Calculated properties

Crystal & Symmetry & Functional & Remark & Result \\
\hline
Zn$_{3}$Al$_{4}$Cr$_{2}$O$_{12}$ & No. 12 & r²SCAN+U & - & electron density of states mass 1.2 m_e; effective density of conduction states at 300 K 3.3e+19 per cm³; distance to the next conduction band of its spin 0.12 eV; distance to the conduction bottom of the other spin 0.11 eV; hole mass 7.3 m_e; hole density of states mass 6.5 m_e \\
YZnSn & No. 194 & r²SCAN & - & electrons per atom (filled shells, Sn 5p) 3.5; band centre from the Fermi level (filled shells, Sn 5p) -2.69 eV \\
WMo3 & Fm-3m & r²SCAN & - & absorption of a small sphere in water (400 to 700 nm) 9.1 μm²/μm³; absorption of a small sphere in water (700 to 1350 nm) 4.7 μm²/μm³ \\
Hf$_{2}$MnGa$_{6}$ & No. 12 & r²SCAN & - & nearest neighbours (Mn–Ga) 2.43 Å; nearest neighbours (Hf–Ga) 2.79 Å \\
InAl$_{2}$N$_{3}$ & No. 36 & r²SCAN & - & electrons per atom (filled shells, In 5s) 0.7; band centre from the valence band top (filled shells, In 5s) -5.13 eV; electrons per atom (filled shells, In 5p) 0.9; band centre from the valence band top (filled shells, In 5p) -2.45 eV; electrons per atom (filled shells, Al 3p) 0.8; band centre from the valence band top (filled shells, Al 3p) -2.96 eV \\
Na$_{3}$TaSeS$_{3}$ & No. 160 & r²SCAN+rVV10 shifted to the HSE06 gap & - & refractive index at long wavelengths 1.72; electronic permittivity 2.96; refractive index at 589 nm 1.79; birefringence at long wavelengths 0.033; birefringence at 589 nm 0.046; Abbe number 14 \\
VCuSb & No. 129 & r²SCAN & - & shear modulus 48.7 GPa; Young's modulus 124 GPa; Poisson ratio 0.28; density 7.84 g/cm³; hydrostatic bulk modulus 91.9 GPa; universal anisotropy index 0.55 \\
Hf2TiRh & P4/mmm & r²SCAN & metallic, and in good metals electrons carry most of the heat & bulk over shear modulus 2.28; longitudinal sound speed 4.45 km/s; transverse sound speed 2.34 km/s; mean sound speed 2.62 km/s; Debye temperature 295 K; minimum lattice thermal conductivity 0.73 W/(m K) \\
C$_{13}$H$_{11}$NS$_{2}$ & No. 2 & r²SCAN+rVV10 & - & distance to the next valence band 0.12 eV \\
Pd$_{2}$Ag$_{2}$Al & No. 139 & r²SCAN & - & mean Bader charge (Pd) -1.04 e; mean Bader charge (Ag) 0.04 e; mean Bader charge (Al) 2.00 e \\
Ti3Si4 & Cmcm & r²SCAN & - & unscreened plasma energy of free electrons 2.89 eV; least unscreened plasma energy over polarisations 2.19 eV; lowest plasmon 19.09 eV; sunlight absorbed by an opaque piece 44 %; daylight through a 10 nm film 23 %; width of hyperbolic range 0.00 eV \\
CaMnSnBr$_{6}$ & No. 163 & r²SCAN+U+rVV10 & - & field gradient Vzz (Ca) 0.52 ×10²¹ V/m²; field gradient's asymmetry (Ca) 0.00; quadrupole coupling size (Ca) 0.513 MHz; highest NQR line (Ca) 0.110 MHz; field gradient Vzz (Mn) -0.091 ×10²¹ V/m²; field gradient's asymmetry (Mn) 0.00 \\
BaCoF$_{4}$ & No. 9 & r²SCAN+U & - & elastic constant (C46) -0.2 GPa \\
La$_{2}$Ni$_{4}$AgP$_{3}$ & No. 115 & r²SCAN & - & states at the Fermi level per eV per atom of its element (La 5d) 0.44; states at the Fermi level per eV per atom of its element (La 4f) 0.082; states at the Fermi level per eV per atom of its element (Ni 3d) 0.62; states at the Fermi level per eV per atom of its element (Ag 4d) 0.056; states at the Fermi level per eV per atom of its element (P 3p) 0.32 \\
LaMn$_{5}$Si$_{3}$ & No. 63 & r²SCAN & - & electrons per atom (filled shells, Si 3p) 3.4; band centre from the Fermi level (filled shells, Si 3p) -3.21 eV \\
C$_{9}$H$_{18}$S$_{2}$Te & No. 4 & r²SCAN+rVV10 & - & electron mass (along a) 1.1 m_e; electron mass (along b) 7.0 m_e; electron mass (normal to the ab plane) 23 m_e \\